First-principles data

With HISS, we obtain for rhombohedral Pd2CuSn4 (R-3m, #166) a theoretical band gap of 0.00 eV.
Calculations on tetragonal nickel germanide (P4/nmm, #129) (lattice fixed to that of NiSi) with DFT-HSE06 yield a theoretical band gap of 0.00 eV.
Experimentally, InAs0.4Sb0.6 (alloy, F-43m) has an optical gap of 0.1 eV (298 K, approximate composition of gap minimum; may be raised by Moss-Burstein shift, optical absorption). With r2SCAN0, we obtain for orthorhombic In5As2Sb3 (Imm2, #44) a theoretical band gap of 0.82 eV.
Calculations on Sn2PtS4Se2 (P3m1) with rVV10 (remark: doubtful: the gap is so narrow that the bands may be crossed or inverted) yield a theoretical band gap of 0.11 eV.
Calculations on triclinic CuPbAsO4 (P-1, #2) ((001)-plane biaxial strain: -0.75%) with DFT-r2SCAN yield a theoretical band gap of 2.25 eV.
Calculations on tetragonal ZrMoN (P4/nmm, #129) (8 GPa) with DFT-PBEsol yield a theoretical band gap of 0.00 eV.
Calculations on Cs2Y2S3Te (P3m1) with DFT-HSE06 yield a theoretical band gap of 1.70 eV.
With DFT-HSE06, we obtain for TiCo3B (Pm-3m) a theoretical band gap of 0.00 eV.
With mBEEF, we obtain for NiAs-type NbS (P63/mmc) a theoretical band gap of 0.00 eV.
With HISS, we obtain for Sn2HgO2Cl2 (C2/m) a theoretical band gap of 3.19 eV.
Calculations on GeSi3O8 (Pmmm) with MS-B86bl yield a theoretical band gap of 4.32 eV.
With DFT-HSE06, we obtain for monoclinic SnAu2Sb (Pm, #6) a theoretical band gap of 0.00 eV.